{"compound": "Pb3SSe2", "space_group": "C2/m", "system": "C2/m-ordered", "method": "LAK", "remark": "doubtful: it includes the strain energy of another functional's geometry", "E − E(C2/c ordering) [meV/atom]": -1.093}